Calculated properties

amorphous SiO2 with 4.1 OH per nm², N atom (in C4H13N2Si; bonded to 2 C and Si) of the adsorbed product of the step O-H* + SiH(NMe2)3 → O-SiH(NMe2)2* + HNMe2, coverage 0.69 per nm² | r2SCAN ΔSCF on r2SCAN+rVV10 geometries (remark: not checked against measurements; one small patch, and a learned potential made the glass; the surface is metastable, as it has a lower form; the product may have lower forms) | N 1s core-level shift (CLS) referenced to N with 2 C and one Si as bonded neighbors in the free tris(dimethylamino)silane (3DMAS) molecule: 0.37 eV | initial-state N 1s CLS (ref.: N bonded to 2 C and Si in gas-phase TDMAS, SiH(NMe2)3): 0.93 eV | final-state (screening) part of the N 1s shift (relative to N bonded to 2 C and Si in gaseous SiH(NMe2)3): -0.56 eV